Simulation summary

[r²SCAN+rVV10] Na2PbCeSe4 in P2/m: electron effective mass me* along the b direction = 6.4 mₑ